First-principles data

Task: estimate the r²SCAN result for Te-doped 4H-SiC (P6₃mc, 1.56% of Si sites substituted, 7.6×10²⁰ cm⁻³) (periodic array of neutral dopants, site beside 4 C (hexagonal), at the undoped r2SCAN lattice, site symmetry 3m) (remark: not checked against measurements; another form is close in energy, and other methods may prefer it).
Answer: fractional change in the c lattice constant if the supercell were relaxed 0.063 %, lattice strain ε_⊥c for an unconstrained cell 0.392 %, solute lattice expansion coefficient (linear strain per solute number density) 3.74 Å^3 and computed shift in band-gap energy when only the dopants' lattice strain is included 0.017 eV